Calculated properties

[r²SCAN] NdCdGa (P-62m): G-modulus = 45.5 GPa, Young's modulus = 112 GPa, Poisson's ratio ν = 0.23, crystal density = 7.65 g/cm^3, bulk modulus B = 68.4 GPa, universal elastic anisotropy (AU) = 0.24
[r²SCAN] SrNbSbO6 (P-31c): average atomic basin volume of strontium from Bader analysis = 17.9 Å^3, average atomic basin volume of niobium from Bader analysis = 9.0 Å^3, average atomic basin volume of antimony from Bader analysis = 9.0 Å^3, average atomic basin volume of oxygen from Bader analysis = 15.8 Å^3
[r²SCAN+U] CuPd3O6 (Cmmm): net spin moment = 0.00 μB/atom
[r²SCAN+rVV10] Sn3AsTeSe (P2_1/m): ε2^inter(3 eV) = 21, ε2^inter(5 eV) = 7.0